Simulation summary

alpha-quartz SiO2, iron incorporated on the silicon sublattice (Fe_Si), charge 0, spin 2, about C2 symmetry, nucleus: O with 2 Si at 1.61 Å, 4.03 Å from the atom with the most spin, mean of 2 alike by r2SCAN on HSE06 geometries (remark: in a test radical the isotropic part was over 25% off the all-electron value) → isotropic hyperfine parameter a for ¹⁷O -0.52 MHz, axial component of the ¹⁷O hyperfine tensor, (A∥ − A_iso)/2 -0.48 MHz
m-HfO2, magnesium incorporated on the hafnium sublattice (Mg_Hf), charge -1, spin 1/2, about C1 symmetry, nucleus: O with 2 Hf at 1.98 to 2.00 Å and 1 Mg at 2.13 Å, 2.77 Å from the atom with the most spin by PBEsol on HSE06 geometries (remark: this charge is never the stable one) → isotropic hyperfine parameter a for ¹⁷O -3.25 MHz, axial component of the ¹⁷O hyperfine tensor, (A∥ − A_iso)/2 -9.62 MHz, ¹⁷O nuclear quadrupole coupling e²Qq/h 1.41 MHz, spin-up minus spin-down electron count in the atom's Voronoi cell 0.061 electrons
α-Al2O3 [R-3c], Sn on Al's site, charge 0, spin 1/2, about C3 symmetry, nucleus: O with 4 Al at 1.86 to 2.01 Å, 3.2 Å from the atom with the most spin, mean of 3 alike by hybrid DFT (HSE06) (remark: this charge is never the stable one) → isotropic hyperfine parameter a for ¹⁷O -7.35 MHz, axial component of the ¹⁷O hyperfine tensor, (A∥ − A_iso)/2 -1.00 MHz, ¹⁷O nuclear quadrupole coupling e²Qq/h 2.18 MHz, η_Q 0.41, spin-up minus spin-down electron count in the atom's Voronoi cell 0.013 electrons, integrated s spin density inside the atomic PAW sphere 0.001 electrons